LiAu2CuSe2 (P-6m2, No. 187) by r2SCAN meta-GGA (remark: doubtful) → mean density of states in a window of roughly ±0.2 eV centred on E_F 0.118 states/eV per atom
YTi3N4 (Pm-3m, No. 221) by DFT-LDA → mean density of states in a window of roughly ±0.2 eV centred on E_F 0.429 states/eV per atom
ZrGe (Fm-3m, No. 225) by DFT-LDA → mean density of states in a window of roughly ±0.2 eV centred on E_F 0.246 states/eV per atom, mean Fermi velocity ⟨v_F⟩ 4.763 10⁵ m/s, modulus of rigidity (Hill average) 53.85 GPa, modulus of elasticity (Hill average) 141.6 GPa, elastic modulus C11 308.1 GPa, elastic modulus C12 36.59 GPa
alpha-WB (I41/amd, No. 141) by r²SCAN+rVV10 → mean density of states in a window of roughly ±0.2 eV centred on E_F 0.280 states/eV per atom